{"formula": "low-cristobalite GaPO₄", "xc": "r2SCAN shifted to the HSE06 gap", "photon energy hν at the 1 per micron onset of direct absorption [eV]": 7.53, "calculated absorption onset relative to the band gap [eV]": 0.91, "photon energy hν at the 10 per micron onset of direct absorption [eV]": 8.12, "direct absorption coefficient at 589 nm [per μm]": 0.00, "ideal solar cell efficiency for a 0.5 μm thick absorber with direct absorption only [%]": 0.0}
{"formula": "Sr₂CaWO₆", "sg": "Pmmn", "xc": "r2SCAN shifted to the HSE06 gap", "photon energy hν at the 1 per micron onset of direct absorption [eV]": 4.63, "calculated absorption onset relative to the band gap [eV]": 0.31, "photon energy hν at the 10 per micron onset of direct absorption [eV]": 4.94, "direct absorption coefficient at 589 nm [per μm]": 0.00, "ideal solar cell efficiency for a 0.5 μm thick absorber with direct absorption only [%]": 0.0}
{"formula": "K2CoSe2", "sg": "Ibam", "xc": "r2SCAN+rVV10 shifted to the HSE06 gap", "photon energy hν at the 1 per micron onset of direct absorption [eV]": 3.47, "calculated absorption onset relative to the band gap [eV]": 0.02, "photon energy hν at the 10 per micron onset of direct absorption [eV]": 3.48, "direct absorption coefficient at 589 nm [per μm]": 0.00, "ideal solar cell efficiency for a 0.5 μm thick absorber with direct absorption only [%]": 1.4}
{"formula": "RbNbWO₆", "sg": "Imma", "xc": "r2SCAN shifted to the HSE06 gap", "photon energy hν at the 1 per micron onset of direct absorption [eV]": 4.40, "calculated absorption onset relative to the band gap [eV]": 0.31, "photon energy hν at the 10 per micron onset of direct absorption [eV]": 4.65, "direct absorption coefficient at 589 nm [per μm]": 0.00, "ideal solar cell efficiency for a 0.5 μm thick absorber with direct absorption only [%]": 0.0}
{"formula": "Y₃MnInS₇", "sg": "P6₃", "xc": "r2SCAN shifted to the HSE06 gap", "photon energy hν at the 1 per micron onset of direct absorption [eV]": 3.02, "calculated absorption onset relative to the band gap [eV]": 0.11, "photon energy hν at the 10 per micron onset of direct absorption [eV]": 3.90, "direct absorption coefficient at 589 nm [per μm]": 0.00, "ideal solar cell efficiency for a 0.5 μm thick absorber with direct absorption only [%]": 4.1}
{"formula": "CaBiO₂F", "sg": "P2₁/m", "xc": "r2SCAN shifted to the HSE06 gap", "photon energy hν at the 1 per micron onset of direct absorption [eV]": 4.06, "calculated absorption onset relative to the band gap [eV]": 0.55, "photon energy hν at the 10 per micron onset of direct absorption [eV]": 4.13, "direct absorption coefficient at 589 nm [per μm]": 0.00, "ideal solar cell efficiency for a 0.5 μm thick absorber with direct absorption only [%]": 0.0}
{"formula": "C6H13Cl3CoN2", "sg": "P21", "xc": "r2SCAN+rVV10 shifted to the HSE06 gap", "photon energy hν at the 1 per micron onset of direct absorption [eV]": 4.75, "calculated absorption onset relative to the band gap [eV]": 0.05, "photon energy hν at the 10 per micron onset of direct absorption [eV]": 6.56, "direct absorption coefficient at 589 nm [per μm]": 0.00, "ideal solar cell efficiency for a 0.5 μm thick absorber with direct absorption only [%]": 0.0}
{"formula": "KPu(SO4)2", "sg": "P-1", "xc": "r2SCAN shifted to the HSE06 gap", "photon energy hν at the 1 per micron onset of direct absorption [eV]": 3.59, "calculated absorption onset relative to the band gap [eV]": 0.01, "photon energy hν at the 10 per micron onset of direct absorption [eV]": 7.02, "direct absorption coefficient at 589 nm [per μm]": 0.00, "ideal solar cell efficiency for a 0.5 μm thick absorber with direct absorption only [%]": 0.7}
{"formula": "Fe2P2O7", "sg": "P-1", "xc": "r2SCAN+U shifted to the HSE06 gap", "photon energy hν at the 1 per micron onset of direct absorption [eV]": 4.27, "calculated absorption onset relative to the band gap [eV]": 0.06, "photon energy hν at the 10 per micron onset of direct absorption [eV]": 6.51, "direct absorption coefficient at 589 nm [per μm]": 0.00, "ideal solar cell efficiency for a 0.5 μm thick absorber with direct absorption only [%]": 0.0}
{"formula": "SrAg₂CuF₆", "sg": "P2₁/c", "xc": "r2SCAN shifted to the HSE06 gap", "photon energy hν at the 1 per micron onset of direct absorption [eV]": 3.89, "calculated absorption onset relative to the band gap [eV]": 0.11, "photon energy hν at the 10 per micron onset of direct absorption [eV]": 7.38, "direct absorption coefficient at 589 nm [per μm]": 0.00, "ideal solar cell efficiency for a 0.5 μm thick absorber with direct absorption only [%]": 0.1}
{"formula": "MnB₁₂H₁₂", "sg": "C2/m", "xc": "r2SCAN+rVV10 shifted to the HSE06 gap", "photon energy hν at the 1 per micron onset of direct absorption [eV]": 5.15, "calculated absorption onset relative to the band gap [eV]": 0.16, "photon energy hν at the 10 per micron onset of direct absorption [eV]": 5.45, "direct absorption coefficient at 589 nm [per μm]": 0.00, "ideal solar cell efficiency for a 0.5 μm thick absorber with direct absorption only [%]": 0.0}
{"formula": "Sn(IO₃)₄", "sg": "P-1", "xc": "r2SCAN+rVV10 shifted to the HSE06 gap", "photon energy hν at the 1 per micron onset of direct absorption [eV]": 4.40, "calculated absorption onset relative to the band gap [eV]": 0.19, "photon energy hν at the 10 per micron onset of direct absorption [eV]": 4.73, "direct absorption coefficient at 589 nm [per μm]": 0.00, "ideal solar cell efficiency for a 0.5 μm thick absorber with direct absorption only [%]": 0.0}
{"formula": "orthorhombic Bi₂SiO₅", "sg": "Cmc2₁", "xc": "r2SCAN shifted to the HSE06 gap", "photon energy hν at the 1 per micron onset of direct absorption [eV]": 4.11, "calculated absorption onset relative to the band gap [eV]": 0.09, "photon energy hν at the 10 per micron onset of direct absorption [eV]": 5.50, "direct absorption coefficient at 589 nm [per μm]": 0.00, "ideal solar cell efficiency for a 0.5 μm thick absorber with direct absorption only [%]": 0.0}
{"formula": "BaSrZn₂O₂Te₂", "sg": "P3m1", "xc": "r2SCAN shifted to the HSE06 gap", "photon energy hν at the 1 per micron onset of direct absorption [eV]": 3.00, "calculated absorption onset relative to the band gap [eV]": 0.03, "photon energy hν at the 10 per micron onset of direct absorption [eV]": 3.43, "direct absorption coefficient at 589 nm [per μm]": 0.00, "ideal solar cell efficiency for a 0.5 μm thick absorber with direct absorption only [%]": 4.5}
{"formula": "Tl₃MnBr₅", "sg": "I4/mcm", "xc": "r2SCAN+U+rVV10 shifted to the HSE06 gap", "photon energy hν at the 1 per micron onset of direct absorption [eV]": 3.59, "calculated absorption onset relative to the band gap [eV]": 0.03, "photon energy hν at the 10 per micron onset of direct absorption [eV]": 4.14, "direct absorption coefficient at 589 nm [per μm]": 0.00, "ideal solar cell efficiency for a 0.5 μm thick absorber with direct absorption only [%]": 0.8}
{"formula": "SrLaMnTiO₆", "sg": "P1", "xc": "r2SCAN+U shifted to the HSE06 gap", "photon energy hν at the 1 per micron onset of direct absorption [eV]": 2.82, "calculated absorption onset relative to the band gap [eV]": 0.07, "photon energy hν at the 10 per micron onset of direct absorption [eV]": 3.14, "direct absorption coefficient at 589 nm [per μm]": 0.00, "ideal solar cell efficiency for a 0.5 μm thick absorber with direct absorption only [%]": 6.5}